GGA-PBEsol gives a (10-10)-oriented Mo2Co3Si Laves phase surface (no spin) a WF of 4.71 eV.
r²SCAN predicts that dilute-limit Cu incorporation in C3 Nb2 V2 (space group C2/m) has an enthalpy of solution of Cu of 2.52 eV, a copper solution energy E_sol at saturation of 2.52 eV, a misfit volume of Cu of 0.8 Å^3 and an excess of the dissolution enthalpy at saturation over its element-referenced value of 0.00 eV.
r²SCAN gives Hf7 O32 W1 Zr8 (space group I-42m) a bulk elastic modulus of 189 GPa.
r²SCAN gives Ca2SF2 (space group P-3m1) a volume of 17.3 Å3/atom.
r²SCAN predicts that Ag7 Cu33 (space group P1) has a ΔE_f of 0.07 eV atom⁻¹.
r²SCAN predicts that the (102) surface of PuNiC2 (space group Amm2) has a surface energy of 1.47 J/m^2.
r2SCAN+U predicts that As3 Fe1 O6 (space group Cmc21) has a shear modulus G of 9 GPa and a Young modulus of 23 GPa.
HSE predicts that SrPbCdO4 (space group P2/m) has a magnetization M of 0.00 μB per atom.
r²SCAN gives a (311)-oriented Hf2 N4 Ta1 surface (space group Fd-3m) a WF of 3.94 eV.
r²SCAN predicts that a (100)-oriented Se1 Zr2 surface (space group Pnma) has a surface energy of 1.14 J/m^2.
r2SCAN+rVV10 gives B4 Ni1 (space group R-3m) a ΔE_f of -0.04 eV atom⁻¹.
r²SCAN predicts that Ag5 Ba6 (space group Immm) has a volume of 37.0 Å3/atom.
HSE predicts that Bi1 Sc1 Te3 (space group P21/m) has a calculated minimum direct band gap of 1.38 eV and a calculated band-gap energy (incl. SOC) of 0.27 eV.
r2SCAN+rVV10 gives As1 Te1 Zr1 (space group Immm) an elongation of the Wulff polyhedron of 1.22, a particle flatness (Wulff model) of 1.84, a surface area fraction of the dominant form on the equilibrium crystal shape of 64 %, a Wulff-averaged surface energy of 0.70 J/m^2, a nanoparticle formation energy (size 5 nm) of -0.884 eV atom⁻¹ and an equilibrium morphology sphericity of 0.80.
r²SCAN gives Bi2 Sc3 Te1 (space group P63/mmc) a volume of 26.7 Å3/atom.
HSE gives Al1 As8 In7 (space group F-43m) a magnetization M of 0.00 μB per atom.
r2SCAN+rVV10 predicts that Pd1 S6 Ta2 (space group C2/m) has a shear modulus G of 28 GPa and a Young modulus of 70 GPa.
r2SCAN+D4 predicts that 1T-platinum ditelluride has an exfoliation energy of 23.2 meV/Å² and an exfoliation energy per unit area without the van der Waals term of 5.98 meV/Å².
r²SCAN predicts that Ba2 O4 Pd1 (space group I4/mmm) (remark: the magnetic order is undecided) has a magnetization M of 0.02 μB per atom.
r²SCAN predicts that a (110)-oriented Hf2 Si2 Ti1 surface (space group P4/mbm) has a surface energy of 2.45 J/m^2.
r2SCAN+rVV10 gives a (103)-oriented Mg1 Se4 Zn3 surface (space group I-42m) a surface energy of 0.70 J/m^2.
HSE gives tribarium tungstate (Ba3WO6) (space group Fm-3m) a calculated minimum direct band gap of 4.16 eV, a mass per unit volume of 6.67 g/cm3 and an energy above the convex hull of competing phases of 102 meV atom⁻¹.
r²SCAN gives beta-BaZn2As2 (space group I4/mmm) a shear modulus G of 28 GPa and a Young modulus of 71 GPa.
r²SCAN predicts that O32 Ru1 S7 Te8 (space group P1) has a ΔE_f of -1.00 eV atom⁻¹.
HSE gives La2Mn6Rh7RuO24 (space group R-3) a mass per unit volume of 7.17 g/cm3 and an energy above the convex hull of competing phases of 5 meV atom⁻¹.
r2SCAN+rVV10 gives a (10-12)-oriented hexagonal GST-147 surface a surface energy of 0.42 J/m^2.
r²SCAN predicts that Hf1 N2 Tm1 (space group P4/mmm) has a mass per unit volume of 12.52 g/cm3, an energy above the convex hull of competing phases of 57 meV atom⁻¹ and a DOS at E_F of 0.19 per eV per atom.
r2SCAN+rVV10 gives Ba3 O7 Sr4 (space group Immm) a bulk elastic modulus of 86 GPa.
r²SCAN predicts that N3 Sr1 W1 (space group P1) has a mass per unit volume of 7.25 g/cm3, an energy above the convex hull of competing phases of 51 meV atom⁻¹ and a cohesive energy per atom of 5.65 eV atom⁻¹.
r²SCAN predicts that Ga4 O8 Ti1 (space group C2/m) has a mass per unit volume of 5.18 g/cm3, an energy above the convex hull of competing phases of 5 meV atom⁻¹ and a cohesive energy per atom of 5.31 eV atom⁻¹.
r²SCAN gives a (11-20)-oriented 6H-Ba3NiRu2O9 surface a surface energy of 1.04 J/m^2.
G₀W₀@HSE06 gives Ba3 O7 Ru1 (space group P4/mbm) (start: HSE06) a lowest direct QP gap from one-shot GW starting from HSE06 of 0.50 eV and a difference between the lowest direct and fundamental band gaps (E_dir − E_g) from G₀W₀ on top of HSE06 of 0.09 eV.